Computed values

| Crystal | Symmetry | Case | Theory | Remark | Surface energy σ [J/m^2] |
|---|---|---|---|---|---|
| TiNb3Te6 | P6322 | (11-21) surface | r2SCAN+rVV10 | - | 0.9 |
| NiAl2SiO6(20-25) | No. 146 | - | r2SCAN | may be polar | 1.8 |